Simulation summary

am-InGaZnO₄ with a surface OH concentration of 6.9 per nm², B atom (bonded to 3 Cl, and to O of the surface) of intact adsorbed BCl3, areal coverage of 0.86 per square nanometer / r²SCAN ΔSCF on r²SCAN+rVV10 geometries (remark: its lab check passed, but had no case like this; one small patch, and a learned potential made the glass; the surface is metastable, as it has a lower form; a bond of the surface opens) / B 1s XPS binding energy referred to the vacuum level of the surface before adsorption and calibrated to a single measured peak: 197.50 eV
p(2×2)-O/Ir(111) (0.25 ML, fcc hollow), B atom (bonded to 3 Cl, and to O of the surface) of intact adsorbed BCl3, areal coverage of 0.98 per square nanometer / r²SCAN ΔSCF on r²SCAN+rVV10 geometries (remark: its lab check passed, but had no case like this; partly dissociated, with a bond stretched by over 18%; a bond of the surface opens) / EB(B 1s) (EF = 0, calibrated to one experimental line): 191.11 eV